1. normal-density amorphous SiO₂ generated by bond switching, one H2O molecule, at one cell's bottleneck, in a ring of 7 Si and 7 O atoms, centred 2.37 Å from the nearest atom of the undisturbed glass, closest contact H to O 1.72 Å: r²SCAN+rVV10 (remark: not checked against measurements; the glass is a bond-switching model) activation energy for permeation, from the gas phase to the top of the easiest path through the glass 0.08 eV, diffusion activation energy ED (maximum along the most favourable pathway through the glass, measured from the most stable site) 0.70 eV, ZPE-corrected minus uncorrected permeation barrier 0.11 eV
2. Si₃N₄ glass, one Ar atom: rev-vdW-DF2 on r²SCAN+rVV10 geometries (remark: not checked against measurements; a learned potential made the glass; in some cells a lower path may be missing, or the gas only turns or shifts at the saddle, or counted from a lower form of the glass) median activation energy of permeability for 5 model cells (peak of the lowest-barrier path across the glass, gas-phase reference) 6.99 eV, diffusion energy barrier ΔE_diff (top of the easiest pathway through the glass, with the lowest-energy site as zero), median value for 5 cells 5.76 eV